First-principles data

Crystal & Space group & System & Method & Remark & Result \\
\hline
hafnia & Pca2$_{1}$ & C-Si pair (CO–SiHf), charge +4, at a 4-fold site of O, C1 symmetry, local vibrational mode: the 5th highest of 5 & r2SCAN & its lab check passed, but had no case like this; may lie within the host's longitudinal optical band & harmonic vibrational wavenumber 813 cm^-1; ω$_{harm}$ (¹²C → ¹³C at the defect's C) 809 cm^-1; harmonic wavenumber for ²⁸Si → ³⁰Si isotopic substitution at the Si atom of the defect 812 cm^-1; ¹⁸O-labelled mode wavenumber in the harmonic approximation (label replacing one ¹⁶O at 1.68 Å from the Si of the defect) 797 cm^-1 \\
α-aluminum oxide & R-3c & C-Y pair (CAl–YAl), charge +2, C1 symmetry, local vibrational mode: the highest of 3 & PBEsol at r²SCAN's lattice & its lab check passed, but had no case like this & harmonic vibrational wavenumber 1422 cm^-1 \\
indium(III) phosphide & - & Be-Mg pair (BeIn–MgIn), charge 0, Cs symmetry, local vibrational mode: the 2nd highest of 11 found about its light atoms & PBEsol at r²SCAN's lattice & the defect has a further local mode, which wasn't calculated; further local modes may be missing & harmonic mode frequency ω (64-site supercell, Brillouin zone sampled at one point) 534 cm^-1 \\
sphalerite (zinc sulphide) & - & Al-Na pair (AlZn–NaZn), charge 0, Cs symmetry, local vibrational mode: the highest of 5 found about its light atoms, mainly a stretch of S-Al & PBEsol at r²SCAN's lattice & the defect has a further local mode, which wasn't calculated & harmonic mode frequency ω (64-site supercell, Brillouin zone sampled at one point) 454 cm^-1 \\
2H-molybdenum disulphide & - & Se-H pair ($\mathrm{Se_{S}}$–$\mathrm{H_{i}}$), 2H polytype, at the measured lattice, charge 0, C1 symmetry, local vibrational mode: the highest of 3, mainly a stretch of S-H & r2SCAN & - & harmonic vibrational wavenumber 2079 cm^-1; wavenumber ν̃ in the harmonic approximation for ²H on the defect's H site 1489 cm^-1; harmonic frequency with ³⁴S substituted for ³²S at a site 1.40 Å from the defect's H 2078 cm^-1 \\
zinc(II) oxide & - & Al-Mg pair (AlZn–MgZn), charge +1, Cs symmetry, local vibrational mode: the 4th highest of 9, mostly of atoms other than the defect's Al and Mg & r2SCAN & its lab check passed, but had no case like this & harmonic vibrational wavenumber 660 cm^-1 \\
gallium(III) arsenide & - & Cu-H pair ($\mathrm{Cu_{Ga}}$–$\mathrm{H_{i}}$), charge -1, C3v symmetry, local vibrational mode: the highest of 2, mainly a stretch of As-H & HSE06 at r²SCAN's lattice & rough, as the stretch pulls hard on its neighbours & harmonic mode frequency ω (64-site supercell, Brillouin zone sampled at one point) 2123 cm^-1 \\
amorphous InGaZnO$_{4}$ with a surface OH density of 6.9 nm⁻² & - & band of the rock of CH3 bonded to C (mixed with the C-C stretch of CH3 bonded to C; the 3rd highest in wavenumber of 4 such; 2 modes per cell) at the reacting site before the step O-AlMe(OiPr)* + H2O → O-Al(OH)(OiPr)* + CH4 (earlier: AlMe2(OiPr) monomer binds at O-H and loses Me as CH4), computational cell 1.2 nm² in area & rev-vdW-DF2 & such values missed their lab check in r2SCAN+rVV10; one small patch, and a learned potential made the glass & intensity-weighted band center in the harmonic approximation 911 cm^-1 \\
β-Si$_{3}$N$_{4}$(10-10) functionalized with NH$_{2}$ at 4.5/nm² and NH at 4.5/nm² & - & band of the N-H stretch of NH bonded to two Si (5 modes per cell) at the reacting site before the step N-H* + HfCl4 → N-HfCl3* + HCl, computational cell 1.3 nm² in area & PBEsol & such values missed their lab check in r2SCAN+rVV10 & intensity-weighted band center in the harmonic approximation 3393 cm^-1 \\
cubic BAs & F-43m & C on As's site next to a vacancy of B, charge -1, C3v symmetry, local vibrational mode: the highest of 5, 2-fold degenerate & RPBE at r²SCAN's lattice & the ground state's spin is unsure; another spin is lower in r2SCAN & harmonic mode frequency ω (64-site supercell, Brillouin zone sampled at one point) 900 cm^-1 \\
CuAu-I ordered GaInAs$_{2}$ & P-4m2 & C-Sn pair (CAs–SnIn), In and Ga in alternate (001) planes (the real alloy is mostly random), charge 0, Cs symmetry, local vibrational mode: the 2nd highest of 3 & r2SCAN & - & harmonic vibrational wavenumber 519 cm^-1; harmonic mode frequency ω (64-site supercell, Brillouin zone sampled at one point) 526 cm^-1; ω$_{harm}$ (¹²C → ¹³C at the defect's C) 500 cm^-1 \\
amorphous SiO$_{2}$ with a surface OH density of 4.1 nm⁻² & - & band of the skeletal bend at N bonded to two C and Hf (mixed with the skeletal bend at Hf bonded to N and four O; one mode per cell) at the reacting site after the step O-H* + (O)2Hf(NEtMe)2* → (O)3Hf(NEtMe)* + HNEtMe (earlier: Hf(NEtMe)4 binds at O-H and loses NEtMe as HNEtMe, then the grafted group loses NEtMe as HNEtMe to another O-H), computational cell 1.5 nm² in area & rev-vdW-DF2 & such values missed their lab check in r2SCAN+rVV10; one small patch, and a learned potential made the glass; the product may have lower forms & ω$_{harm}$ 416 cm^-1 \\
clean Ag(111) surface & - & band of the umbrella of CH3 bonded to Si (3 modes per cell) at the reacting site after the step SiMe3(NMe2) → SiMe3* + NMe2*, computational cell 1.2 nm² in area & PBEsol & such values missed their lab check in r2SCAN+rVV10; the product may have lower forms & intensity-weighted band center in the harmonic approximation 1194 cm^-1 \\
clean Ru(0001) surface & - & band of the rock of CH3 bonded to C (the 3rd highest in wavenumber of 4 such; 2 modes per cell) at the reacting site after the step AlMe2(OiPr) → AlMe(OiPr)* + Me*, computational cell 1.0 nm² in area & rev-vdW-DF2 & such values missed their lab check in r2SCAN+rVV10; the product may have lower forms & intensity-weighted band center in the harmonic approximation 886 cm^-1 \\
Si(100)-(2×1), with one H on each dimer atom & - & band of the skeletal bend at C bonded to two C and O (mixed with the rock of CH3 bonded to C; antisymmetric Ir-O stretch of O bonded to C and Ir; the 2nd highest in wavenumber of 4 such; 6 modes per cell) at the reacting site after the step Si-H* + Ir(acac)3 → Si-Ir(acac)2* + Hacac, 1.2 nm² cell & r²SCAN+rVV10 & the product may have lower forms & intensity-weighted band center in the harmonic approximation 677 cm^-1; harmonic wavenumber after deuteration (H → D) 614 cm^-1 \\
clean Pt(111) surface & - & band of the Mo-Cl stretch of Cl bonded to Mo (one mode per cell) at the reacting site after the step MoO2Cl2 → MoO2Cl* + Cl*, computational cell 1.1 nm² in area & r²SCAN+rVV10 & such values missed their lab check in r2SCAN+rVV10; the product may have lower forms & ω$_{harm}$ 413 cm^-1 \\
clean Mo(110) surface & - & band of the symmetric C-H stretch of CH3 bonded to three Mo (one mode per cell) at the reacting site before the step Me* + H* → CH4 (earlier: CH4 dissociates at a bond to H), computational cell 1.1 nm² in area & PBEsol & such values missed their lab check in r2SCAN+rVV10 & ω$_{harm}$ 2626 cm^-1 \\
aluminum nitride & - & B-Si pair (BAl–SiAl), charge +1, C1 symmetry, local vibrational mode: the highest of 4 & HSE06 at r²SCAN's lattice & may lie within the host's longitudinal optical band & harmonic vibrational wavenumber 951 cm^-1 \\
bare Al(111) & - & band of the antisymmetric N-C stretch of CH3 bonded to N (mixed with the rock of CH3 bonded to N; the lower in wavenumber of 2 such; one mode per cell) at the reacting site after the step SiMe3* → SiMe2* + Me* (earlier: SiMe3(NMe2) dissociates at its bond to NMe2), 1.1 nm² cell & PBEsol & such values missed their lab check in r2SCAN+rVV10; the product may have lower forms & ω$_{harm}$ 1012 cm^-1 \\
Ir(111), with a quarter layer of O in fcc hollows (2×2) & - & band of the antisymmetric C-H stretch of CH3 bonded to C (2 modes per cell) at the reacting site after the step Ru(EtCp)2 → C14H17Ru* + H* (Ru(EtCp)2 dissociates at a C-H bond of an ethyl's CH3), computational cell 1.0 nm² in area & PBEsol & such values missed their lab check in r2SCAN+rVV10; the product may have lower forms & intensity-weighted band center in the harmonic approximation 3021 cm^-1 \\
cubic Y2O3 & Ia-3 & vacancy of O next to interstitial H, charge -1, C1 symmetry, local vibrational mode: the 2nd highest of 3 & HSE06 at r²SCAN's lattice & - & harmonic vibrational wavenumber 1123 cm^-1 \\
C & Fd-3m & N on C's site next to Sn on C's site, charge -1, Cs symmetry, local vibrational mode: the only one, an asymmetric C-N-C stretch & r2SCAN & - & harmonic vibrational wavenumber 1578 cm^-1; localised-mode wavenumber in the harmonic approximation for ¹⁵N rather than ¹⁴N on the defect's N site 1549 cm^-1 \\
clean Cu(111) surface & - & band of the antisymmetric deformation of CH3 bonded to N (the higher in wavenumber of 2 such; 2 modes per cell) at the reacting site after the step SiMe3(NMe2) → SiMe3* + NMe2*, computational cell 0.9 nm² in area & r²SCAN+rVV10 & such values missed their lab check in r2SCAN+rVV10; the product may have lower forms & intensity-weighted band center in the harmonic approximation 1484 cm^-1; harmonic wavenumber after deuteration (H → D) 1072 cm^-1 \\
bare Ge(100), with buckled dimers (p(2×2)) & - & band of the symmetric C-H stretch of CH3 bonded to N (5 modes per cell) at the reacting site after the step Hf(NMe2)4 → Hf(NMe2)3* + NMe2*, 1.3 nm² cell & r²SCAN+rVV10 & the product may have lower forms & intensity-weighted band center in the harmonic approximation 2951 cm^-1; Morse estimate of the anharmonic vibrational wave number 2820 cm^-1; harmonic wavenumber after deuteration (H → D) 2118 cm^-1 \\
gallium(III) nitride & - & Sn-F pair ($\mathrm{Sn_{Ga}}$–$\mathrm{F_{i}}$), charge 0, Cs symmetry, local vibrational mode: the highest of 6, mostly of atoms other than the defect's F & r2SCAN & - & harmonic vibrational wavenumber 814 cm^-1 \\
MgO(111) covered with bridging OH at 13.1 per square nanometre & - & band of the O-H stretch of weakly hydrogen-bonded OH bonded to Hf and three Mg (the lower in wavenumber of 2 such; one mode per cell) at the reacting site after the step O-H* + Hf(NMe2)4 → O-Hf(NMe2)3* + HNMe2, computational cell 0.9 nm² in area & rev-vdW-DF2 & such values missed their lab check in r2SCAN+rVV10; the product may have lower forms & ω$_{harm}$ 3598 cm^-1 \\
HZO & Pc & W-H pair ($\mathrm{W_{Hf}}$–$\mathrm{H_{i}}$), polar orthorhombic phase, Hf and Zr in alternate (001) planes, charge +1, C1 symmetry, local vibrational mode: the highest of 3, mainly a stretch of O-H & RPBE at r²SCAN's lattice & - & harmonic vibrational wavenumber 3467 cm^-1 \\